Calculated properties

compound, space group, case, method, remark, result
VBa2S4, "P2_1/m, monoclinic", -, r2SCAN+D3(BJ)-ATM, -, density of states within about 0.4 eV of the Fermi energy 0.269 states/eV per atom; spin polarisation of the electronic states near the Fermi level 99.36 %; maximum atom-resolved spin moment 0.910 Bohr magnetons
MnLiCsTe2, "I-4m2, tetragonal", "copper replacing manganese (CuMn), 1 in every 5 substituted", r2SCAN+rVV10, not the ground state, energy of substitution 1.53 eV
(101) MoV8 surface, "I4/mmm, tetragonal", slab thickness = 5.6 Å, HSE06, doubtful: it includes the strain energy of another functional's geometry, specific surface energy 2.85 J m⁻²
Sn2Pd6Te, "P-62m, hexagonal", "silver replacing palladium (AgPd) (13-fold site), 1 in every 18 substituted", r2SCAN, -, energy of substitution 0.87 eV
Ag7Cu2, C2/m, -, HSE06, doubtful: it includes the strain energy of another functional's geometry, E_form 0.04 eV atom⁻¹
Sr5Sb4O15, "P-3m1, trigonal", -, r2SCAN, -, E_form -2.35 eV atom⁻¹
NbRb2Br4I2, "I4/mmm, tetragonal", "neutral rubidium vacancy (VRb), 36-atom supercell, elemental reference states", rev-vdW-DF2, doubtful: it includes the strain energy of another functional's geometry, defect formation energy 2.99 eV
cubic SmH2, -, -, HSE12, -, magnetic moment 2.00 μB/atom